Computed values

YTi2Co2 (I4/mmm), Ni substituting for Co, 1 in 10 | r2SCAN | substitution energy E_sub: -0.4 eV
Ca3Al2P4 (C2/c, no. 15), Zn(Al) defect, site fraction 1/8 | r2SCAN | substitution energy E_sub: 1.6 eV
Ni3AgAl4 (P4/mmm, no. 123), Fe(Ni) defect (site 1 of 2), site fraction 1/12 | PBEsol | substitution energy E_sub: 0.5 eV
C49 TiSi2 (Cmcm), Ag substituting for Si (12-fold site), 1 in 20 | LDA (remark: doubtful: it includes the strain energy of another functional's geometry) | substitution energy E_sub: 1.4 eV
Y2Co2Zn (P4/mbm), Al substituting for Zn, 1 in 6 | PBEsol (remark: doubtful: the cells may be in different spin or electronic states, so their differences needn't come from the stated change) | substitution energy E_sub: -0.5 eV
Be2ZnTe3 (Cc, no. 9), Al(Zn) defect, site fraction 1/6 | r2SCAN+SOC (remark: doubtful: it includes the strain energy of another functional's geometry) | substitution energy E_sub: 1.7 eV
CaFe6Ge6 (P6/mmm, no. 191), Pt(Fe) defect, site fraction 1/18 | HSE06 (remark: doubtful: it includes the strain energy of another functional's geometry) | substitution energy E_sub: -1.4 eV
CaMg2Zn9 (C2/m, no. 12), Hg(Zn) defect (site 2 of 3), site fraction 1/27 | LDA (remark: doubtful: it includes the strain energy of another functional's geometry) | substitution energy E_sub: 0.1 eV
lanthanum stannate (Fd-3m, no. 227), Hf(Sn) defect, site fraction 1/8 | r2SCAN+D3(BJ)-ATM (remark: doubtful: it includes the strain energy of another functional's geometry) | substitution energy E_sub: -5.6 eV
1T-TiSe2 (P-3m1), Mg substituting for Ti, 1 in 9 | HSE06+D3(BJ) | substitution energy E_sub: 2.3 eV
UCu2Ge2 (I4/mmm, no. 139), Y(U) defect, site fraction 1/5 | PET-OMat-S (machine-learned potential) | substitution energy E_sub: -1.6 eV
chalcopyrite copper indium sulfide, Hf(Cu) defect, site fraction 1/8 | PET-OMat-S (machine-learned potential) | substitution energy E_sub: 0.5 eV
CaCu2O3 (Pmmn, no. 59), Sr(Ca) defect, site fraction 1/8 | HSE06 (remark: doubtful: it relaxed to a cell whose proportions differ from the given one's by over 8%) | substitution energy E_sub: -0.3 eV
silver arsenate (R3c, no. 161), S(O) defect (1-fold site), site fraction 1/16 | HSE06 (remark: doubtful: it includes the strain energy of another functional's geometry) | substitution energy E_sub: 0.9 eV
La3Pd5Si (C2/m), Pt substituting for Pd (12-fold site), 1 in 20 | HSE06 | substitution energy E_sub: -0.4 eV
Bi2S2Se, As(Se) defect in a sheet, site fraction 1/7 | LDA (remark: doubtful: it includes the strain energy of another functional's geometry) | substitution energy E_sub: 1.7 eV
K3ZnF6 (P-1, no. 2), O(F) defect (site 1 of 3), site fraction 1/18 | HSE06 | substitution energy E_sub: 1.2 eV
Cd4SeTe3 (Pc, no. 7), Bi(Te) defect (site 2 of 3), site fraction 1/12 | BLYP (remark: doubtful: it includes the strain energy of another functional's geometry) | substitution energy E_sub: 1.7 eV
Ca2Pd4SnSi3 (P-4m2, no. 115), In(Sn) defect, site fraction 1/4 | r2SCAN+rVV10 | substitution energy E_sub: 0.0 eV
HfZr6C2N5 (Imm2, no. 44), B(C) defect (next to 2 Hf and 4 Zr), site fraction 1/4 | r2SCAN | substitution energy E_sub: 0.9 eV
Ca2BiO4 (I4_1/amd, no. 141), Mo(Bi) defect, site fraction 1/4 | PBEsol | substitution energy E_sub: -5.0 eV
Ti3Ge (I4/mmm, no. 139), Bi(Ge) defect, site fraction 1/9 | PBEsol | substitution energy E_sub: 1.5 eV
Zn3Ta2O8 (C2/c), B substituting for Zn (site 2 of 2), 1 in 6 | SevenNet-0 (machine-learned potential) | substitution energy E_sub: 0.1 eV
LaPtSn2 (P2_1/m, no. 11), Bi(Sn) defect (site 1 of 3), site fraction 1/16 | AM05 (remark: doubtful: it includes the strain energy of another functional's geometry) | substitution energy E_sub: 0.5 eV
Sr2Cu (I4/mcm), Ni substituting for Cu, 1 in 8 | optB86b-vdW (remark: doubtful: it includes the strain energy of another functional's geometry) | substitution energy E_sub: 0.2 eV
Pt7Cu (Fm-3m), Fe substituting for Cu, 1 in 4 | r2SCAN (remark: doubtful) | substitution energy E_sub: -0.7 eV
Cs2KNiF6 (Fm-3m, no. 225), Sr(Cs) defect, site fraction 1/8 | r2SCAN+rVV10 (remark: doubtful) | substitution energy E_sub: -4.3 eV
CaZnF5 (C2/c, no. 15), Hg(Zn) defect, site fraction 1/4 | N12 (remark: doubtful: it includes the strain energy of another functional's geometry) | substitution energy E_sub: 2.3 eV
α-cristobalite SiO2 (P41212), Pb substituting for Si, 1 in 8 | HSE06 | substitution energy E_sub: 7.8 eV
Mg3Pt12Au (P4/mmm, no. 123), Li(Mg) defect (site 1 of 2), site fraction 1/6 | r2SCAN+D3(BJ)+SOC (remark: doubtful: it includes the strain energy of another functional's geometry) | substitution energy E_sub: 0.8 eV
In4AlAs3Sb2 (R3m, no. 160), Bi(Sb) defect (next to 4 In), site fraction 1/8 | vdW-DF3-opt2 (remark: doubtful: it includes the strain energy of another functional's geometry) | substitution energy E_sub: 0.4 eV
La2Pd3TiGe4 (C222, no. 21), Pt(Pd) defect (5-fold site), site fraction 1/9 | HSE06 | substitution energy E_sub: -0.4 eV